DFT results

Crystal & Symmetry & Case & Method & Remark & Result \\
\hline
borosilicate glass (Si$_{30}$B$_{8}$O$_{72}$ model, Si:B = 15:4) & - & one He atom, at one cell's bottleneck, in a ring of 8 Si, 2 B and 10 O atoms, centred 1.99 Å from the nearest atom of the undisturbed glass, closest contact He to O 2.23 Å & r2SCAN on r2SCAN+rVV10 geometries & not checked against measurements; the glass is a bond-switching model & overall permeation barrier along the optimal minimum-energy path (MEP) through the glass, referenced to the isolated gas species 0.40 eV; bottleneck energy of the easiest diffusion path through the glass, relative to the most stable site 0.41 eV \\
RhSi & Pnma & interstitial Au & PBEsol on r2SCAN geometries & not checked against measurements; it pushes an atom of Rh off its site & heat of solution of Au from bulk gold 3.87 eV \\
alpha-Al$_{2}$O$_{3}$ & - & La replacing Al neighboring Si replacing Al, net charge +1 e & DFT (r2SCAN) & such values missed their lab check, which had only other elements & initial-state Al 2p core-level binding-energy shift relative to the perfect crystal, averaged over 3 atoms 3.0 Å from the defect center 0.31 eV \\
hydroxylated wurtzite ZnO(0001) (5.6 bridging OH/nm²) & - & S atom (in SH; bonded to H, and to Zn of the surface) of the adsorbed product of the step OH* + H2S → SH* + H2O, surface concentration Γ = 0.92 nm⁻² & r2SCAN on r2SCAN+rVV10 geometries & the slab has an unscreened polarization field; the product may have lower forms & ground-state q$_{Bader}$(S) -0.53 e; S Bader charge (core-hole state, incl. hole charge) -0.29 e; ΔN$_{Bader}$ of the adsorbate (core-hole state minus ground state, overestimates charge transfer) 0.31 \\
amorphous GaZnO_x (Ga/Zn = 2/1) & - & O atom (neighbours Ga at 1.81 Å (which has 4 O), Ga at 1.85 Å (4 O), Zn at 1.93 Å (4 O)), undefected host, quenched structure no. 1, broadening width 1 eV, energies corrected to reproduce the experimental peak in ZnO & r2SCAN with a full core hole & not checked against measurements; a learned potential made the glass & cross section at the 1st of 3 maxima in the O K-edge NEXAFS spectrum 1.34 Mb; maximum cross-section σ$_{max}$ of O K-edge absorption peak 2 of 3 0.42 Mb; O K-edge XAS peak height (absolute cross section, 3rd of 3 peaks) 0.45 Mb \\
β-Ga$_{2}$O$_{3}$ & C2/m & Al replacing Ga neighboring Li replacing Ga, charge -1, spin 1/2, on the Ga site with 4 O at a mean 1.84 Å and the Ga site with 6 O at a mean 2.00 Å, about C1 symmetry, nucleus: Ga with 6 O at 1.84 to 2.15 Å, 4.28 Å from the atom with the most spin & hybrid DFT (HSE06) & the isotropic part lacks core polarization & isotropic hf interaction constant a of ⁶⁹Ga -3.14 MHz; dipolar hyperfine coupling T(⁶⁹Ga) (A∥ = A$_{iso}$ + 2T) 0.21 MHz \\
reaction Sc(acac)3* → Sc(CH3C(O)CHC(CH2)O)(acac)2* + H* on Al/Sc-terminated Al3Sc(111) precovered with 15.3 Al per nm² & - & 2.03 nm² cell, acac: acetylacetonate & optB88-vdW//rev-vdW-DF2 & the same calculation in rev-vdW-DF2 missed its lab check on clean surfaces' barriers; the surface itself rearranges; the layer rearranges into a higher form than its reference, and a lower one may exist & saddle-point energy with respect to the gaseous reactant -1.43 eV \\
clean IrO$_{2}$(110) surface with an adsorbed Co_6 cluster & - & lowest-energy flat-lying configuration & r2SCAN+rVV10 & may include a change of the surface itself; the thin slab distorts & shortest intracluster Co–Co distance 2.43 Å; shortest adsorbate–O(surface) distance 1.92 Å; cluster net charge from Bader analysis 3.41 e; net spin magnetisation of the cluster by Hirshfeld partitioning 13.6 μ_B; E$_{adh}$ (vs. isolated cluster at its as-adsorbed geometry, positive if bound) 15.98 eV \\